r2SCAN+rVV10 gives a neutral As atom on N's site in H-covered AlN(0001) (H on three top atoms in four, 1.00 nm² cell) (remark: includes a rearrangement of the surface; charges from the smooth valence density) a Bader charge of the As atom (in the second atomic layer) of -1.91 e and a Bader charge of the As atom (in the fourth atomic layer) of -2.27 e.